formula & system & theory & computed band gap E$_g$ [eV] \\
\hline
BiPN$_2$F$_2$ & isolated sheet & PBE+D3 & 2.52 \\